SbTa in P$\bar{6}$m2, #187 | r²SCAN | V/N 21.0 Å³/atom